DFT results

When GaMnV (I4mm, tetragonal) is calculated with LDA, the minimum optical phonon frequency ω<sub>min</sub> at the Γ point (imaginary modes negative) is 191.5 cm-1. We ran PET-OMAD-S (machine-learned potential) on stannite CdCu<sub>2</sub>GeS<sub>4</sub> and found that its minimum optical phonon frequency ω<sub>min</sub> at the Γ point (imaginary modes negative) is 61.12 cm-1, its lattice thermal conductivity (κ<sub>xx</sub> + κ<sub>yy</sub> + κ<sub>zz</sub>)/3 at 300 K is 5.190 W/mK, its lattice thermal conductivity κ<sub>⊥</sub> (normal to c) at 300 K is 5.580 W/mK, its c-axis lattice thermal conductivity at 300 K is 4.409 W/mK and its Tr(κ<sub>L</sub>)/3 at 300 K with zero isotopic mass variance is 5.290 W/mK. We ran r²SCAN on CdHgZn2S4 (Cm) (+0.75% uniaxial strain along [010]) and found that its minimum optical phonon frequency ω<sub>min</sub> at the Γ point (imaginary modes negative) is 27.03 cm-1, its mean electronic dielectric constant ε<sub>∞</sub> is 6.099 and its isotropically averaged refractive index n(λ → ∞) is 2.470. We ran HSE06 on Ta<sub>2</sub>W (I4/mmm, tetragonal) and found that its minimum optical phonon frequency ω<sub>min</sub> at the Γ point (imaginary modes negative) is 140.8 cm-1.